{"compound": "amorphous oxide with a metal composition of In:Ga:Zn = 3:1:2", "system": "Ga atom (bonded to 4 O; 2.95 Å from the defect) at interstitial H (charge -1; as a hydroxyl; nearest metals Zn at 2.5 Å, Ga at 2.9 Å, In at 2.9 Å, Ga at 2.9 Å and In at 3.0 Å)", "method": "LAK on r²SCAN geometries", "remark": "such values missed their lab check; a learned potential made the glass; it may ionize in a larger cell; metals trap two of the electrons, and in HSE06 such forms are almost never as stable as charge +1", "NQCC C_Q for Ga-71 [MHz]": 11.8}
{"compound": "amorphous oxide with a metal composition of In:Ga:Zn = 10:1:1", "system": "Ga atom (bonded to 5 O; 3.96 Å from the defect) at an O vacancy (charge +2; the missing O was bonded to 3 In; nearest metals In at 1.9 Å, In at 2.2 Å, In at 2.6 Å, In at 3.5 Å and In at 3.7 Å)", "method": "LAK on r²SCAN geometries", "remark": "such values missed their lab check; a learned potential made the glass; the structure isn't a minimum in HSE06; includes a lasting rearrangement of the glass", "NQCC C_Q for Ga-71 [MHz]": 11.8}
{"compound": "amorphous In-Ga-Zn oxide (In:Ga:Zn = 5:1:6)", "system": "Ga atom (bonded to 4 O; 3.09 Å from the defect) at interstitial H (charge -1; as H on metal; nearest metals Zn at 1.7 Å, In at 2.0 Å, In at 2.6 Å, Zn at 3.0 Å and Ga at 3.1 Å)", "method": "r2SCAN", "remark": "such values missed their lab check; a learned potential made the glass; usually not the lowest form at this charge", "NQCC C_Q for Ga-71 [MHz]": -15.0, "quadrupolar asymmetry parameter η_Q": 0.33}
{"compound": "am-InGaZnO4", "system": "Ga atom (bonded to 4 O; 2.42 Å from the defect) at interstitial H (charge -1; as a hydroxyl; nearest metals Ga at 2.4 Å, In at 2.6 Å, Ga at 2.7 Å, Zn at 2.8 Å and In at 3.3 Å)", "method": "LAK on r²SCAN geometries", "remark": "such values missed their lab check; a learned potential made the glass; it may ionize in a larger cell; metals trap two of the electrons, and in HSE06 such forms are almost never as stable as charge +1", "NQCC C_Q for Ga-71 [MHz]": -19.7}
{"compound": "amorphous oxide with a metal composition of In:Ga:Zn = 1:2:1", "system": "Ga atom (bonded to 5 O; 2.42 Å from the defect) at interstitial H (charge -1; as a hydroxyl; nearest metals Ga at 2.4 Å, Zn at 2.5 Å, Zn at 2.5 Å, In at 2.6 Å and Ga at 2.8 Å)", "method": "r2SCAN", "remark": "such values missed their lab check; a learned potential made the glass; metals trap two of the electrons, and in HSE06 such forms are almost never as stable as charge +1", "NQCC C_Q for Ga-71 [MHz]": -12.3, "quadrupolar asymmetry parameter η_Q": 0.76}
{"compound": "a-InGaO (In:Ga = 1:1)", "system": "Ga atom (bonded to 4 O at 1.79 to 1.83 Å), defect-free, melt-quenched sample 2", "method": "r2SCAN", "remark": "such values missed their lab check; a learned potential made the glass", "NQCC C_Q for Ga-71 [MHz]": 12.4, "quadrupolar asymmetry parameter η_Q": 0.31}
{"compound": "amorphous oxide with a metal composition of In:Ga:Zn = 2:2:1", "system": "Ga atom (bonded to 5 O; 3.82 Å from the defect) at interstitial H (charge -1; as H on metal; nearest metals Zn at 1.6 Å, In at 1.9 Å, In at 3.0 Å, Zn at 3.3 Å and Zn at 3.3 Å)", "method": "LAK on r²SCAN geometries", "remark": "such values missed their lab check; a learned potential made the glass; usually not the lowest form at this charge; includes a lasting rearrangement of the glass", "NQCC C_Q for Ga-71 [MHz]": -9.8}
{"compound": "amorphous oxide with a metal composition of In:Ga:Zn = 2:1:3", "system": "Ga atom (bonded to 4 O; 3.34 Å from the defect) at interstitial H (charge +1; as a hydroxyl; nearest metals Ga at 2.4 Å, In at 2.6 Å, In at 2.7 Å, In at 2.8 Å and In at 3.1 Å)", "method": "HSE06 on r²SCAN geometries", "remark": "such values missed their lab check; a learned potential made the glass", "NQCC C_Q for Ga-71 [MHz]": -21.4}
{"compound": "amorphous oxide with a metal composition of In:Ga:Zn = 2:1:2", "system": "Ga atom (bonded to 5 O; 3.71 Å from the defect) at interstitial H (charge -1; as H on metal; nearest metals Ga at 1.7 Å, Ga at 1.8 Å, In at 2.7 Å, Zn at 3.0 Å and Ga at 3.3 Å)", "method": "r2SCAN", "remark": "such values missed their lab check; a learned potential made the glass; usually not the lowest form at this charge", "NQCC C_Q for Ga-71 [MHz]": -16.9, "quadrupolar asymmetry parameter η_Q": 0.48}
{"compound": "amorphous oxide with a metal composition of In:Ga:Zn = 1:3:2", "system": "Ga atom (bonded to 4 O; 3.59 Å from the defect) at an O vacancy holding two H (charge +2; as one H on metal and a hydroxyl; the missing O was bonded to 2 In, 1 Ga and 1 Zn; nearest metals Ga at 1.7 Å, In at 2.2 Å, Zn at 2.6 Å, In at 2.7 Å and Ga at 3.7 Å)", "method": "LAK on r²SCAN geometries", "remark": "such values missed their lab check; a learned potential made the glass", "NQCC C_Q for Ga-71 [MHz]": -19.3}
{"compound": "amorphous oxide with a metal composition of In:Ga:Zn = 1:1:2", "system": "Ga atom (bonded to 4 O; 2.83 Å from the defect) at interstitial H (charge +1; as a hydroxyl; nearest metals Ga at 2.4 Å, Zn at 2.6 Å, Zn at 2.8 Å, Ga at 2.8 Å and In at 3.0 Å)", "method": "r2SCAN", "remark": "such values missed their lab check; a learned potential made the glass; the sign means little, as η is near 1", "NQCC C_Q for Ga-71 [MHz]": 12.9, "quadrupolar asymmetry parameter η_Q": 0.97}
{"compound": "amorphous oxide with a metal composition of In:Ga:Zn = 4:2:3", "system": "Ga atom (bonded to 4 O; 3.52 Å from the defect) at an O vacancy holding one H (charge +1; as H on metal; the missing O was bonded to 3 In; nearest metals In at 2.0 Å, In at 2.5 Å, Zn at 2.8 Å, In at 2.9 Å and In at 3.3 Å)", "method": "LAK on r²SCAN geometries", "remark": "such values missed their lab check; a learned potential made the glass; the sign means little, as η is near 1", "NQCC C_Q for Ga-71 [MHz]": 15.3}
{"compound": "a-GaZnO (Ga:Zn = 5:1)", "system": "Ga atom (bonded to 4 O; 3.49 Å from the defect) at interstitial H (charge +1; as a hydroxyl; nearest metals Zn at 2.4 Å, Ga at 2.6 Å, Ga at 2.6 Å, Zn at 2.8 Å and Zn at 2.8 Å)", "method": "LAK on r²SCAN geometries", "remark": "such values missed their lab check; a learned potential made the glass", "NQCC C_Q for Ga-71 [MHz]": 7.5}
{"compound": "a-GaZnO (Ga:Zn = 1:1)", "system": "Ga atom (bonded to 4 O; 3.87 Å from the defect) at an O vacancy (charge 0; the missing O was bonded to 2 Ga and 1 Zn; nearest metals Zn at 1.6 Å, Ga at 1.6 Å, Ga at 2.7 Å, Zn at 3.7 Å and Ga at 3.7 Å)", "method": "r2SCAN", "remark": "such values missed their lab check; a learned potential made the glass", "NQCC C_Q for Ga-71 [MHz]": -15.7, "quadrupolar asymmetry parameter η_Q": 0.67}
{"compound": "am-Ga2O3", "system": "Ga atom (bonded to 5 O; 3.18 Å from the defect) at interstitial H (charge -1; as H on metal; nearest metals Ga at 1.5 Å, Ga at 1.9 Å, Ga at 2.9 Å, Ga at 3.2 Å and Ga at 3.3 Å)", "method": "r2SCAN", "remark": "such values missed their lab check; a learned potential made the glass; usually not the lowest form at this charge", "NQCC C_Q for Ga-71 [MHz]": -20.0, "quadrupolar asymmetry parameter η_Q": 0.55}
{"compound": "amorphous oxide with a metal composition of In:Ga:Zn = 4:1:1", "system": "Ga atom (bonded to 4 O at 1.82 to 1.85 Å), defect-free, melt-quenched sample 3", "method": "r2SCAN", "remark": "such values missed their lab check; a learned potential made the glass", "NQCC C_Q for Ga-71 [MHz]": 18.8, "quadrupolar asymmetry parameter η_Q": 0.75}
{"compound": "amorphous In-Ga-Zn oxide (In:Ga:Zn = 1:3:6)", "system": "Ga atom (bonded to 4 O; 3.57 Å from the defect) at an O vacancy holding one H (charge -1; as H on metal; the missing O was bonded to 2 Ga and 1 Zn; nearest metals Ga at 1.8 Å, Zn at 2.0 Å, Ga at 2.4 Å, Zn at 2.5 Å and Zn at 3.1 Å)", "method": "LAK on r²SCAN geometries", "remark": "such values missed their lab check; a learned potential made the glass; it may ionize in a larger cell; metals trap two of the electrons, and in HSE06 such forms are almost never as stable as charge +1", "NQCC C_Q for Ga-71 [MHz]": 10.6}
{"compound": "amorphous In-Ga-Zn oxide (In:Ga:Zn = 2:3:1)", "system": "Ga atom (bonded to 5 O; 2.35 Å from the defect) at interstitial H (charge -1; as a hydroxyl; nearest metals Ga at 2.3 Å, Ga at 2.4 Å, Ga at 2.5 Å, In at 2.5 Å and In at 2.8 Å)", "method": "r2SCAN", "remark": "such values missed their lab check; a learned potential made the glass; it may ionize in a larger cell; metals trap two of the electrons, and in HSE06 such forms are almost never as stable as charge +1; the sign means little, as η is near 1", "NQCC C_Q for Ga-71 [MHz]": 8.9, "quadrupolar asymmetry parameter η_Q": 0.97}
{"compound": "amorphous In-Ga-Zn oxide (In:Ga:Zn = 1:4:1)", "system": "Ga atom (bonded to 5 O; 2.84 Å from the defect) at an O vacancy (charge 0; the missing O was bonded to 3 Ga; nearest metals Ga at 1.6 Å, Ga at 1.7 Å, Ga at 2.4 Å, Ga at 2.8 Å and Ga at 3.2 Å)", "method": "LAK on r²SCAN geometries", "remark": "such values missed their lab check; a learned potential made the glass", "NQCC C_Q for Ga-71 [MHz]": -16.2}
{"compound": "a-GaZnO (Ga:Zn = 1:2)", "system": "Ga atom (bonded to 4 O at 1.78 to 1.97 Å), defect-free, melt-quenched sample 2", "method": "r²SCAN with semicore states", "remark": "such values missed their lab check; a learned potential made the glass; the sign means little, as η is near 1", "NQCC C_Q for Ga-71 [MHz]": 29.4}
{"compound": "amorphous oxide with a metal composition of In:Ga:Zn = 2:1:1", "system": "Ga atom (bonded to 4 O; 3.68 Å from the defect) at an O vacancy (charge 0; the missing O was bonded to 1 In, 1 Ga and 1 Zn; nearest metals Ga at 1.5 Å, In at 1.7 Å, Zn at 2.0 Å, Ga at 3.1 Å and Zn at 3.5 Å)", "method": "r2SCAN", "remark": "such values missed their lab check; a learned potential made the glass; the sign means little, as η is near 1", "NQCC C_Q for Ga-71 [MHz]": 16.4, "quadrupolar asymmetry parameter η_Q": 0.96}
{"compound": "a-GaZnO (Ga:Zn = 2:1)", "system": "Ga atom (bonded to 4 O; 3.07 Å from the defect) at interstitial H (charge -1; as a hydroxyl; nearest metals Ga at 2.5 Å, Ga at 2.5 Å, Zn at 2.6 Å, Zn at 2.7 Å and Ga at 3.1 Å)", "method": "r2SCAN", "remark": "such values missed their lab check; a learned potential made the glass; metals trap two of the electrons, and in HSE06 such forms are almost never as stable as charge +1; includes a lasting rearrangement of the glass", "NQCC C_Q for Ga-71 [MHz]": -8.3, "quadrupolar asymmetry parameter η_Q": 0.79}
{"compound": "a-InGaO (In:Ga = 3:1)", "system": "Ga atom (bonded to 4 O at 1.78 to 1.88 Å), defect-free, melt-quenched sample 3", "method": "r2SCAN", "remark": "such values missed their lab check; a learned potential made the glass; the sign means little, as η is near 1", "NQCC C_Q for Ga-71 [MHz]": 18.3, "quadrupolar asymmetry parameter η_Q": 0.93}
{"compound": "amorphous oxide with a metal composition of In:Ga:Zn = 3:1:1", "system": "Ga atom (bonded to 5 O at 1.88 to 1.99 Å), defect-free, melt-quenched sample 2", "method": "LAK on r²SCAN geometries", "remark": "such values missed their lab check; a learned potential made the glass", "NQCC C_Q for Ga-71 [MHz]": 17.5}